* clean (110) surface of molybdenum in comparison with amorphous HfO2 bearing 6.7 OH per square nanometer, initial uptake of trimethylgallium with no inhibitor, precursor at 10 Pa: transition-state theory on r2SCAN+rVV10 (no better than guessing on published processes) (remark: this method missed its lab check on sticking probabilities; first steps on ideal surfaces, not a film's selectivity; one patch of a glass that a learned potential made; this approach missed its lab check on selectivity; uptake on Mo(110) may be too high) log10(R_Mo(110)/R_HfO2) for uptake at 150 °C 0.0, log10(R_Mo(110)/R_HfO2) for uptake at 250 °C 0.2, log10(R_Mo(110)/R_HfO2) for uptake at 350 °C 0.8